Relaxed structures from a DFT study of Zr(NEtMe)4 adsorbed on hydroxylated wurtzite ZnO(0001), with 5.6 bridging OH per nm²

They can include metastable forms and reference structures, such as a clean host or a free molecule. Learned potentials proposed many of the starting structures, and made any amorphous part.

The free adsorbate (C12H32N4Zr), relaxed in r2SCAN+rVV10:
49
C12H32N4Zr
Zr 0.213 -0.159 -0.129
C 1.791 -2.409 3.096
C 1.989 -1.079 2.371
N 1.665 -1.123 0.959
C 2.607 -1.889 0.165
H 0.758 -2.745 2.994
H 2.443 -3.187 2.696
H 2.017 -2.304 4.16
H 3.034 -0.751 2.506
H 1.356 -0.321 2.84
H 2.368 -1.798 -0.902
H 3.639 -1.529 0.295
H 2.598 -2.961 0.402
C -3.177 1.71 1.303
C -2.052 0.808 1.807
N -0.754 1.076 1.213
C -0.186 2.344 1.619
H -3.273 1.633 0.218
H -2.995 2.756 1.553
H -4.131 1.424 1.753
H -1.982 0.899 2.903
H -2.313 -0.236 1.603
H -0.746 3.213 1.248
H 0.837 2.442 1.243
H -0.138 2.427 2.716
C 2.097 3.234 -1.495
C 2.302 1.739 -1.258
N 1.17 0.908 -1.626
C 0.938 0.856 -3.053
H 1.209 3.586 -0.967
H 1.966 3.452 -2.556
H 2.96 3.804 -1.144
H 3.204 1.41 -1.802
H 2.523 1.574 -0.193
H 0.161 0.123 -3.284
H 1.847 0.556 -3.598
H 0.612 1.818 -3.472
C -3.525 -1.166 -1.274
C -2.097 -0.872 -1.729
N -1.059 -1.536 -0.961
C -1.072 -2.977 -1.05
H -4.24 -0.576 -1.85
H -3.651 -0.925 -0.217
H -3.772 -2.218 -1.415
H -1.93 0.22 -1.666
H -2.003 -1.121 -2.8
H -1.059 -3.317 -2.097
H -1.953 -3.426 -0.573
H -0.19 -3.385 -0.553
